DFT results

Calculations on an O atom (bonded to 2 In and 1 Ga; 2.94 Å from the defect) at an O vacancy (charge 0; the missing O was bonded to 1 In and 3 Zn; nearest metals Zn at 1.6 Å, Zn at 1.8 Å, In at 1.9 Å, Zn at 2.5 Å and Ga at 3.3 Å) in amorphous InGaZnO4 with DFT-r2SCAN (remark: not checked against measurements; a learned potential made the glass; with the core hole its sign may differ) yield a ΔE$_B$(O 1s, initial state) with respect to the pristine-film O average of -0.52 eV and an O 1s binding energy shift without final-state effects, relative to the same atom in the absence of the defect of 0.04 eV.